| Formula | Symmetry | System | Theory | Remark | Result |
|---|---|---|---|---|---|
| GdCuGe(10-12) surface | P63/mmc, #194 | top layer CuGe, then 2 Gd | r2SCAN | - | work function 3.9 eV |
| ZnSnP2 | P-4m2 | (001) surface, ending in half a plane of Zn over P | r2SCAN | - | surface energy 0.7 J/m² |
| YV6Sn6(10-10) surface | P6/mmm, #191 | top layer 2 Sn, then 4 V | r2SCAN | - | work function 4.3 eV |
| ordered Mg0.5Zn0.5Te | P-4m2, #115 | Te antisite on the Zn site (Te_Zn) | r²SCAN+rVV10 with HSE06 band edges | further charges may be stable | emission width at 300 K (hole capture at charge -2) 0.31 eV |